{"formula": "hexagonal YSeH", "sg": "P-6m2, #187", "case": "Bi_Se, 1 in every 8 substituted", "xc": "HSE06", "calculated largest spacing between adjacent energy levels near the Fermi level [eV]": 1.710, "calculated highest occupied to lowest unoccupied eigenvalue gap [eV]": 0.000, "net magnetic moment of the simulation cell (spin only) [Bohr magnetons]": 0.981, "largest single-site spin moment (m_max) [Bohr magnetons]": 0.343}
{"formula": "monoclinic hafnium dioxide", "case": "(010) surface plane, slab thickness = 10.3 Å", "xc": "HSE06@PBE", "electron affinity (EA) [eV]": 1.6, "expt.": "HfO2 (phase not stated): electron affinity 2.5 eV"}
{"formula": "rhombohedral SnSb2Te4", "sg": "R-3m, #166", "case": "V_Te (q = 0) (3-fold site), pure-element reservoirs, 28-atom supercell", "xc": "rev-vdW-DF2", "E_form [eV]": 1.6}
{"formula": "In11SiGa4Te4Se12", "sg": "P3m1", "xc": "r2SCAN+D3(BJ)", "a [angstrom]": 8.056, "c-axis lattice parameter [angstrom]": 16.85}
{"formula": "InGaP2", "sg": "P3m1", "case": "neutral In interstitial, 32-atom cell, from the pure elements", "xc": "PET-OMat-S (machine-learned potential)", "E_form [eV]": 2.3}
{"formula": "trigonal InAlNSb", "sg": "P3m1, #156", "xc": "PET-OMAD-S (machine-learned potential)", "VRH shear modulus G [GPa]": 15.71, "Young's modulus E in the Hill approximation [GPa]": 43.73, "elastic stiffness coefficient c11 [GPa]": 86.64, "elastic stiffness coefficient c12 [GPa]": 65.64, "elastic stiffness coefficient c13 [GPa]": 41.70, "elastic stiffness coefficient c33 [GPa]": 139.6}
{"formula": "NaPF6", "sg": "Fm-3m", "case": "(001) surface, 7.8 Å film", "xc": "PBEsol", "VBM depth below vacuum [eV]": 9.5}
{"formula": "S-MgCuAl2", "case": "(001) surface plane, slab thickness = 10.6 Å", "xc": "LDA", "DOS within ~0.2 eV of EF [states/eV per atom]": 0.466}
{"formula": "4H-germanium", "case": "(10-10) surface plane, d_slab = 13.9 Å, hydrogen termination", "xc": "rev-vdW-DF2", "VBM depth below vacuum [eV]": 4.4}
{"formula": "cubic K8SeS3", "sg": "Pm-3m, #221", "xc": "PET-OMat-S+D3(BJ) (machine-learned potential)", "polycrystalline shear wave velocity [km/s]": 2.077, "Debye temperature (elastic) [K]": 213.4}
{"formula": "hexagonal close-packed zinc metal", "xc": "r²SCAN", "DOS within ~0.4 eV of EF [states/eV per atom]": 0.180}
{"formula": "2H-MoSSe", "sg": "P63mc", "case": "Nb substituting for Mo, 1 in 8", "xc": "r2SCAN+D3(BJ)", "a [angstrom]": 3.262, "c-axis lattice parameter [angstrom]": 12.49, "doped-site bond distance d_avg, averaged over the 6 nearest neighbours [angstrom]": 2.496, "change in cell volume per atom [%]": 0.476}
{"formula": "trigonal MgCd3Zn2Te6", "sg": "P3m1, #156", "case": "Cl_Te (site 6 of 6), 1 in every 18 substituted", "xc": "PBEsol", "a [angstrom]": 4.491, "c-axis lattice parameter [angstrom]": 22.10, "doped-site bond distance d_avg, averaged over the 4 nearest neighbours [angstrom]": 2.914, "change in cell volume per atom [%]": 0.647}
{"formula": "MgAuGa", "sg": "P31m", "case": "Ag substituting for Au (next to 6 Ga and 3 Mg), 1 in 9", "xc": "LDA", "remark": "doubtful: it includes the strain energy of another functional's geometry", "substitution energy [eV]": 0.7}
{"formula": "Sn2GeSe6", "sg": "P-31m", "case": "sheet, 2 layers", "xc": "HSE06@PBE", "calculated energy gap [eV]": 1.0}
{"formula": "CoPtNi", "sg": "P3m1", "xc": "EAM (force field)", "B0 [GPa]": 187}